DFT results

crystal; symmetry; case; lab value; theory; remark; result
CsIF(110) surface; I4/mmm, No. 139; 6.2 Å thick; -; DFT-PBEsol; -; CBM depth below vacuum 2.9 eV
PtNb2Se6; C2/m, No. 12; neutral Se vacancy (site 1 of 3), 27-atom supercell, referenced to the pure elements; -; DFT-r2SCAN; doubtful: it includes the strain energy of another functional's geometry; defect formation energy 2.7 eV
Pb2FeTaO6; Amm2, No. 38; neutral Pb vacancy, 30-atom supercell, referenced to the pure elements; -; r2SCAN+rVV10; "not the ground state; doubtful: it includes the strain energy of another functional's geometry"; defect formation energy 3.5 eV
PbSb2O6; P-31m, No. 162; -; -; optB88-vdW; -; "Hill-averaged shear modulus G_H 42.30 GPa; Young's modulus E in the Hill approximation 110.4 GPa; C11 204.6 GPa; C12 104.3 GPa; C13 56.68 GPa; C33 94.14 GPa"
Hf2Sb(001) surface; I4/mmm, No. 139; 9.4 Å thick; -; HSEsol; doubtful: it includes the strain energy of another functional's geometry; surface energy 2.7 J m⁻²
AuAl2; -; (311)-oriented film, approx. thickness 13 Å, Ga instead of the outermost Al; -; DFT-HSE06; -; near-Fermi-level density of states (DOS, window half-width ≈ 0.2 eV) 0.372 states/eV per atom
FeCo8Ni3; P-31m, No. 162; neutral Co on the Ni site (site 2 of 2), 36-atom supercell, referenced to the pure elements; -; PET-OMat-S (machine-learned potential); -; defect formation energy 0.0 eV
Ca2TiO4; Fddd, No. 70; neutral Ti on the Ca site, 28-atom supercell, referenced to the pure elements; -; DFT-HSE06; -; defect formation energy 2.2 eV
HfZrAg2; P4mm, No. 99; -; -; DFT-HSE06; -; "near-Fermi-level density of states (DOS, window half-width ≈ 0.4 eV) 0.437 states/eV per atom; Hill-averaged shear modulus G_H 54.73 GPa; Young's modulus E in the Hill approximation 141.8 GPa; C11 164.8 GPa; C12 92.25 GPa; C13 94.93 GPa"
B-V2O5; C2/c; -; V2O5 (Pmmn): band gap 2.3 eV; DFT-HSE06; -; calculated band gap E_g 2.5 eV
HfNb2C3; P-3m1, No. 164; Ti incorporated on the Nb sublattice, on 1 of 8 sublattice sites; -; r2SCAN+SOC; -; energy of substitution -0.8 eV
SnGe6Se3Te4; Cm, No. 8; neutral Ge vacancy (site 4 of 6), 42-atom supercell, referenced to the pure elements; -; DFT-HSE06; doubtful: it includes the strain energy of another functional's geometry; defect formation energy 0.5 eV
Ca5Pd2Ge; Fmmm, No. 69; Cu incorporated on the Pd sublattice, on 1 of 8 sublattice sites; -; DFT-r2SCAN; -; energy of substitution 1.4 eV
V2TiO5; Cmcm; (001) surface, 14.6 Å film; -; r2SCAN+D3(BJ)-ATM; -; magnetization M 0.5 μB per atom
Zr2TiO6(100) surface; P4_2/mnm, No. 136; 7.1 Å thick; -; DFT-HSE06; -; ionization potential (IP) 8.6 eV
PtPdSe4; C2/m, No. 12; -; -; HSE06+D3(BJ); -; calculated band gap E_g 0.0 eV
Nb2WS5Se; Cm, No. 8; -; -; rVV10; -; cell volume per atom 20 Å3/atom
Hf3Ti3Mo2N8; P2/m, No. 10; -; -; DFT-r2SCAN; -; "calculated density 9.741 g/cm3; nearest-neighbor distance averaged over all atoms 2.165 angstrom; a-axis length 5.357 angstrom; lattice constant b 3.096 angstrom; lattice parameter c 10.27 angstrom; β (conventional cell) 100.1 degrees"
FePt4; R-3m; (10-11) surface, 4.7 Å film; -; DFT-r2SCAN; -; "near-Fermi-level density of states (DOS, window half-width ≈ 0.2 eV) 0.957 states/eV per atom; spin polarization near E_F -16.40 %; largest local spin magnetic moment μ_spin 3.496 μB"
Zn4Se3Te; Pmm2; Bi substituting for Te, 1 in 4; -; HSE06+D3(BJ); doubtful: the moment doesn't fit the electron count, so bands are partly filled on this k-mesh; "calculated largest energy gap near the Fermi level 1.092 eV; calculated E_LUMO − E_HOMO 0.000 eV; net spin magnetic moment per cell 0.500 μB; largest local spin magnetic moment μ_spin 0.140 μB"
ZrAl2Si(100) surface; I4/mmm, No. 139; 9.6 Å thick; -; vdW-DF-C09; -; near-Fermi-level density of states (DOS, window half-width ≈ 0.2 eV) 0.399 states/eV per atom
stannite Cu2ZnSnS4; -; Pt incorporated on the Sn sublattice, on 1 of 4 sublattice sites; -; DFT-HSE06; -; "calculated largest energy gap near the Fermi level 0.310 eV; calculated E_LUMO − E_HOMO 0.000 eV"
Mg6Zn3HgS2Te8; Cm, No. 8; -; -; DFT-HSE06; -; calculated band gap E_g 1.4 eV
Ni2AgCu3; P4/mmm, No. 123; -; -; DFT-PBEsol; -; cell volume per atom 12 Å3/atom
CaLaAuZn; F-43m, No. 216; -; -; DFT-PBEsol; -; B_0 58 GPa
Hf2TiNbN4; I-4m2, No. 119; -; -; DFT-r2SCAN; -; "a-axis length 4.442 angstrom; lattice parameter c 8.860 angstrom"
RbCrCl3; P-1, No. 2; -; -; DFT-HSE06; not the ground state; "calculated largest energy gap near the Fermi level 3.266 eV; calculated E_LUMO − E_HOMO 3.266 eV; largest local spin magnetic moment μ_spin 3.606 μB"
Sr2GeO4; Ama2, No. 40; La incorporated on the Sr sublattice (15-fold site), on 1 of 8 sublattice sites; -; DFT-PBEsol; -; "calculated largest energy gap near the Fermi level 2.228 eV; calculated E_LUMO − E_HOMO 0.094 eV"
ZrPdAs; P6_3/mmc, No. 194; neutral Zr vacancy (site 2 of 2), simulation box of 36 atoms; -; DFT-r2SCAN; -; "avg. 1NN radial relaxation around the defect (+ outward, − inward) -0.023 angstrom; largest atomic shift in the host crystal 0.101 angstrom"
AgHg2GaTe4; I-42m, No. 121; -; -; DFT-HSE06; -; "calculated largest energy gap near the Fermi level 0.551 eV; calculated E_LUMO − E_HOMO 0.551 eV"
Ti2Co4Al3; P-3m1; -; -; DFT-PBEsol; -; "a-axis length 4.079 angstrom; lattice parameter c 7.694 angstrom"
Sn3GeSe4(110) surface; P2/c, No. 13; 10.5 Å thick; -; rMS-RPBEl; doubtful: it includes the strain energy of another functional's geometry; surface energy 0.1 J m⁻²